First-principles data

InSc2SbTe2 (space group P-4m2) by PBEsol => bulk modulus 68 GPa
Ta2Mn3Ge (tantalum manganese germanide) (space group P63/mmc) by r2SCAN => bulk modulus 180 GPa
Zr18Mo8B3 (space group C2/m) by PBEsol => bulk modulus 141 GPa
TaWC2 (space group P-6m2) by r2SCAN => bulk modulus 348 GPa
Zr3ReOsSi2 (zirconium rhenium osmium silicide) (space group I41md) by r2SCAN => bulk modulus 186 GPa
Y2Hf2Cu2O (yttrium hafnium copper oxide) (space group I4/mmm) by r2SCAN => bulk modulus 111 GPa
Hf9HgSn2 (space group P63/mmc) by r2SCAN => bulk modulus 119 GPa
ThIn3 intermetallic (space group Pm-3m) by r2SCAN => bulk modulus 72 GPa
Ta2SnY2PbO12 (space group P2/c) by r2SCAN => bulk modulus 131 GPa
Tl2SrO4 (thallium strontium oxide) (space group Pnma) by r2SCAN => bulk modulus 117 GPa
Ti3P (titanium phosphide) (space group Pnma) by PBEsol => bulk modulus 151 GPa
In3Zr4SnTe4 (indium zirconium tin telluride) (space group P-4m2) by r2SCAN => bulk modulus 87 GPa
Sc6ON2 (space group P-3m1) by r2SCAN => bulk modulus 102 GPa
Zr3Al intermetallic (space group Pm-3m) by r2SCAN => bulk modulus 102 GPa
ScNbGaC (scandium niobium gallium carbide) (space group P-6m2) by r2SCAN => bulk modulus 140 GPa
Ti7C3 (titanium carbide) (space group R-3m) by r2SCAN => bulk modulus 137 GPa
low quartz (silicon(IV) oxide) by r2SCAN => bulk modulus 38 GPa [lab value: bulk modulus = 36.6 GPa (quartz, isotropic polycrystalline average)]
YRu4Si2 (yttrium ruthenium silicide) (space group P42/mnm) by r2SCAN => bulk modulus 217 GPa
Ta2N3F (space group P21) by r2SCAN => bulk modulus 236 GPa
Hf2ZrO3 (hafnium zirconium oxide) (space group P-62m) by r2SCAN => bulk modulus 218 GPa
Nb2CP MAX phase by r2SCAN => bulk modulus 233 GPa
Ca4SbTe3 (space group Pm-3m) by r2SCAN => bulk modulus 39 GPa
ThNi4Al intermetallic (space group Cmmm) by r2SCAN => bulk modulus 157 GPa
ordered W0.25Mo0.75Si2 (space group P4/mmm) by r2SCAN => bulk modulus 223 GPa